First-principles data

Calculations on Ba2NiNbO6 (space group R-3m, no. 166) (temperature: 1600) with PET-OMat yield a mean CLTE, 300 K to 1600 K (MD, universal potential) of 21.6 10⁻⁶/K and a max-to-min spread Δα of the unit-cell axial expansivities between 300 and 1600 K in MD simulations using a universal potential of 3.3 10⁻⁶/K.
Calculations on BaMo2O4 (space group P21/m) (temperature: 1600) with PET-OMat yield a mean CLTE, 300 K to 1600 K (MD, universal potential) of 11.8 10⁻⁶/K and a max-to-min spread Δα of the unit-cell axial expansivities between 300 and 1600 K in MD simulations using a universal potential of 8.4 10⁻⁶/K.
With PET-MAD, we obtain for TiVB3 (space group Pmma, no. 51) (temperature: 1600) a mean CLTE, 300 K to 1600 K (MD, universal potential) of 9.5 10⁻⁶/K and a max-to-min spread Δα of the unit-cell axial expansivities between 300 and 1600 K in MD simulations using a universal potential of 3.0 10⁻⁶/K.